{"formula": "parallel bilayer of GaSe-type AlSe on SnS2 sliding from AbC AbbA to AbC BccB stacking", "case": "site letters run upward, cations lowercase and anions uppercase, layers constrained to equal in-plane lattice constants", "xc": "DFT (LDA)", "remark": "not checked against measurements; the LDA lacks long-range dispersion", "interlayer binding energy (in AbC AbbA stacking) [meV/Å²]": 9.75}
{"formula": "single-layer BN stacked on polar single-layer Al2Se3 with the α-In2Se3 structure", "case": "√7×√7 on √3×√3 cells, rotated by 11°, the polar layer strained to fit, the polar layer's dipole away from BN, which lies on its sixfold side", "xc": "rev-vdW-DF2", "remark": "not checked against measurements; sensitive to the choice of valence shells", "Eb [meV Å⁻²]": 15.35, "vdW gap d_vdW (atomic plane to atomic plane) [Å]": 3.460}
{"formula": "4-layer GaS stack in AbbA BccB CaaC AbbA stacking order", "case": "stacking listed bottom to top, anions in uppercase", "xc": "optB86b-vdW", "remark": "not checked against measurements; this method probably binds layers somewhat too strongly", "interlayer binding energy per interface [meV Å⁻²]": 19.26}
{"formula": "parallel bilayer of CdI2-type PbCl2 sliding from AbC AbC to AbC BcA stacking", "case": "stacking listed bottom to top, anions in uppercase", "xc": "DFT (LDA)", "remark": "not checked against measurements; the LDA lacks long-range dispersion", "interlayer binding energy (in AbC BcA stacking) [meV/Å²]": 8.62}